Calculated properties

monoclinic HfO2 in P21/c, Cr on Hf's site, net spin 2 μB at charge +2 and 1 μB at charge +1 by HISS (remark: the same atoms are lower as another defect; such values missed their lab check) => ΔE_rel at q = +2, initial geometry q = +1 1.31 eV, Huang–Rhys factor for lattice relaxation after the charge-state change +1 → +2, evaluated in charge state +2 44, effective vibrational quantum ħΩ at charge +2 along the generalized coordinate Q between charge states +2 and +1 25 meV, ΔE_rel at q = +1, initial geometry q = +2 1.14 eV, Huang–Rhys factor for lattice relaxation after the charge-state change +2 → +1, evaluated in charge state +1 36, effective vibrational quantum ħΩ at charge +1 along the generalized coordinate Q between charge states +2 and +1 26 meV